EAM (force field) gives Ag8Ti in I4/mmm a polycrystalline shear modulus in the Voigt-Reuss-Hill approximation of 30.09 GPa, a Hill-averaged Young's modulus of 81.60 GPa, a c11 of 147.6 GPa, a c12 of 51.93 GPa, a c13 of 84.34 GPa and a c33 of 114.4 GPa. r2SCAN predicts that In3Al2GaAs3Sb3 in P31m has a polycrystalline shear modulus in the Voigt-Reuss-Hill approximation of 30.17 GPa, a Hill-averaged Young's modulus of 76.77 GPa, a mixing energy relative to InGaAsSb and InAlAsSb in the P3m1 structure of 0.746 meV/atom, a ν_VRH of 0.272, a calculated Vickers hardness (empirical relation) of 4.555 GPa and a longitudinal sound velocity v_l (polycrystalline) of 4.358 km s⁻¹. PET-OMat-S+D3(BJ) (machine-learned potential) predicts that ZrBrClI2 in C2 has a polycrystalline shear modulus in the Voigt-Reuss-Hill approximation of 5.31 GPa, a Hill-averaged Young's modulus of 13.43 GPa, a maximum phonon frequency at Γ (simulation cell) of 369.6 cm-1, a mixing energy relative to ZrBr2I2 and ZrCl2I2 in the C2/c structure of 0.939 meV/atom and a ν_VRH of 0.265. GFN1-xTB (tight binding) predicts that Al3BAsP3 in Cm has a polycrystalline shear modulus in the Voigt-Reuss-Hill approximation of 43.25 GPa, a Hill-averaged Young's modulus of 110.5 GPa, a maximum phonon frequency at Γ (simulation cell) of 545.1 cm-1, a mixing energy relative to Al3BAs4 and Al3BP4 in the Cm structure of -74.45 meV/atom, a ν_VRH of 0.277 and a calculated Vickers hardness (empirical relation) of 6.530 GPa. PET-OMat-S (machine-learned potential) gives AlGa2PAs2 in Imm2 a polycrystalline shear modulus in the Voigt-Reuss-Hill approximation of 41.23 GPa, a Hill-averaged Young's modulus of 102.6 GPa, a ν_VRH of 0.244, a calculated Vickers hardness (empirical relation) of 6.225 GPa, a longitudinal sound velocity v_l (polycrystalline) of 5.364 km s⁻¹ and a transverse sound velocity v_t of the polycrystalline aggregate of 3.122 km s⁻¹. PET-MAD-S 1.6 (machine-learned potential) predicts that Al3Ti4 in P63/m has a polycrystalline shear modulus in the Voigt-Reuss-Hill approximation of 60.77 GPa, a Hill-averaged Young's modulus of 151.2 GPa, a c11 of 177.7 GPa, a c12 of 61.74 GPa, a c13 of 53.90 GPa and a c33 of 191.4 GPa. PET-OMat-S (machine-learned potential) gives KRbReBr6 in F-43m (remark: not the ground state) a polycrystalline shear modulus in the Voigt-Reuss-Hill approximation of 4.47 GPa, a Hill-averaged Young's modulus of 11.58 GPa, a maximum phonon frequency at Γ (simulation cell) of 204.9 cm-1, a ν_VRH of 0.296, a longitudinal sound velocity v_l (polycrystalline) of 1.911 km s⁻¹ and a transverse sound velocity v_t of the polycrystalline aggregate of 1.028 km s⁻¹. r2SCAN predicts that GaNaTe2 in I-42d has a polycrystalline shear modulus in the Voigt-Reuss-Hill approximation of 7.17 GPa, a Hill-averaged Young's modulus of 19.56 GPa, a c11 of 48.35 GPa, a c12 of 20.08 GPa, a c13 of 21.29 GPa and a c33 of 21.07 GPa. PET-OMat-S (machine-learned potential) predicts that ZnMg2HgTe4 in Pmm2 has a polycrystalline shear modulus in the Voigt-Reuss-Hill approximation of 14.27 GPa, a Hill-averaged Young's modulus of 37.75 GPa, a maximum phonon frequency at Γ (simulation cell) of 250.7 cm-1, a mixing energy relative to HgZn3Te4 and HgMg3Te4 in the Pmm2 structure of 6.791 meV/atom, a ν_VRH of 0.323 and a longitudinal sound velocity v_l (polycrystalline) of 3.281 km s⁻¹. PET-MAD-S 1.6 (machine-learned potential) predicts that Hf2Zr4S3 in P-1 has a polycrystalline shear modulus in the Voigt-Reuss-Hill approximation of 65.68 GPa, a Hill-averaged Young's modulus of 168.6 GPa, a maximum phonon frequency at Γ (simulation cell) of 379.2 cm-1, a mixing energy relative to Zr2S and Hf2S in the P-3m1 structure of 3.765 meV/atom, a ν_VRH of 0.284 and a longitudinal sound velocity v_l (polycrystalline) of 5.369 km s⁻¹. MACE-MPA-0 (machine-learned potential) predicts that Lu4Sr2BaO9 in R3 has a polycrystalline shear modulus in the Voigt-Reuss-Hill approximation of 59.36 GPa, a Hill-averaged Young's modulus of 152.2 GPa, a c11 of 210.6 GPa, a c12 of 86.07 GPa, a c13 of 55.30 GPa and a c33 of 231.1 GPa. PET-OMat-S (machine-learned potential) gives Ru3V2Nb3 in Amm2 a polycrystalline shear modulus in the Voigt-Reuss-Hill approximation of 82.92 GPa, a Hill-averaged Young's modulus of 221.0 GPa, a maximum phonon frequency at Γ (simulation cell) of 262.8 cm-1, a mixing energy relative to V5Ru3 and Nb5Ru3 in the Cmmm structure of 32.02 meV/atom, a ν_VRH of 0.333 and a longitudinal sound velocity v_l (polycrystalline) of 5.990 km s⁻¹. PET-OMAD-S (machine-learned potential) gives TaTi2Ge6 in C222 a polycrystalline shear modulus in the Voigt-Reuss-Hill approximation of 90.63 GPa, a Hill-averaged Young's modulus of 221.0 GPa, a ν_VRH of 0.219, a longitudinal sound velocity v_l (polycrystalline) of 5.465 km s⁻¹, a transverse sound velocity v_t of the polycrystalline aggregate of 3.278 km s⁻¹ and a θ_D from elastic constants of 432.2 K. PET-OMAD-S (machine-learned potential) gives Au5Lu3 in P-62m a polycrystalline shear modulus in the Voigt-Reuss-Hill approximation of 40.25 GPa, a Hill-averaged Young's modulus of 106.6 GPa, a c11 of 167.7 GPa, a c12 of 84.29 GPa, a c13 of 78.65 GPa and a c33 of 112.9 GPa. GFN1-xTB (tight binding) gives V4C3Si in P63/mmc a polycrystalline shear modulus in the Voigt-Reuss-Hill approximation of 68.67 GPa, a Hill-averaged Young's modulus of 180.2 GPa, a c11 of 245.6 GPa, a c12 of 97.81 GPa, a c13 of 125.0 GPa and a c33 of 255.7 GPa. PBEsol gives CaOF in C2/m a polycrystalline shear modulus in the Voigt-Reuss-Hill approximation of 43.38 GPa, a Hill-averaged Young's modulus of 112.4 GPa and a ν_VRH of 0.295. PBEsol predicts that BaPt2In in P63/mmc has a polycrystalline shear modulus in the Voigt-Reuss-Hill approximation of 25.08 GPa, a Hill-averaged Young's modulus of 66.23 GPa, a c11 of 136.6 GPa, a c12 of 69.21 GPa, a c13 of 22.05 GPa and a c33 of 86.55 GPa. PET-OMat-S+D3(BJ) (machine-learned potential) predicts that Ga4As2PBi in P-42m has a polycrystalline shear modulus in the Voigt-Reuss-Hill approximation of 36.30 GPa, a Hill-averaged Young's modulus of 90.73 GPa, a maximum phonon frequency at Γ (simulation cell) of 314.7 cm-1, a mixing energy relative to Ga4As3Bi and Ga4P3Bi in the P-43m structure of 3.175 meV/atom, a ν_VRH of 0.250 and a longitudinal sound velocity v_l (polycrystalline) of 4.368 km s⁻¹. MACE-MPA-0 (machine-learned potential) predicts that Bi2AcLi2Rb in P-3m1 has a polycrystalline shear modulus in the Voigt-Reuss-Hill approximation of 13.22 GPa, a Hill-averaged Young's modulus of 31.43 GPa, a c11 of 43.85 GPa, a c12 of 1.18 GPa, a c13 of 11.74 GPa and a c33 of 19.51 GPa. PET-OMat-S (machine-learned potential) gives Cu6Pt in R-3 a polycrystalline shear modulus in the Voigt-Reuss-Hill approximation of 48.21 GPa, a Hill-averaged Young's modulus of 131.2 GPa, a c11 of 240.9 GPa, a c12 of 123.4 GPa, a c13 of 106.5 GPa and a c33 of 256.2 GPa. PET-MAD-S 1.6 (machine-learned potential) predicts that Al3TiRh12 in Fmm2 has a polycrystalline shear modulus in the Voigt-Reuss-Hill approximation of 75.56 GPa, a Hill-averaged Young's modulus of 202.9 GPa, a maximum phonon frequency at Γ (simulation cell) of 288.4 cm-1, a mixing energy relative to Rh3Al and Rh3Ti in the Pmmn structure of -4.458 meV/atom, a ν_VRH of 0.343 and a longitudinal sound velocity v_l (polycrystalline) of 5.539 km s⁻¹. PET-OMAD-S (machine-learned potential) gives TaHf5C6 in C2/m a polycrystalline shear modulus in the Voigt-Reuss-Hill approximation of 171.1 GPa, a Hill-averaged Young's modulus of 415.8 GPa, a ν_VRH of 0.215, a longitudinal sound velocity v_l (polycrystalline) of 5.966 km s⁻¹, a transverse sound velocity v_t of the polycrystalline aggregate of 3.595 km s⁻¹ and a θ_D from elastic constants of 517.4 K. PBEsol predicts that Zn3Hg2CdTe6 in P31m has a polycrystalline shear modulus in the Voigt-Reuss-Hill approximation of 17.47 GPa, a Hill-averaged Young's modulus of 46.36 GPa, a maximum phonon frequency at Γ (simulation cell) of 173.9 cm-1, a mixing energy relative to CdZnTe2 and HgZnTe2 in the P3m1 structure of 0.609 meV/atom, a ν_VRH of 0.327 and a longitudinal sound velocity v_l (polycrystalline) of 3.219 km s⁻¹. MACE-MPA-0 (machine-learned potential) gives ScZrBi in P4/nmm a polycrystalline shear modulus in the Voigt-Reuss-Hill approximation of 23.63 GPa, a Hill-averaged Young's modulus of 63.82 GPa, a c11 of 90.24 GPa, a c12 of 76.70 GPa, a c13 of 44.88 GPa and a c33 of 125.9 GPa.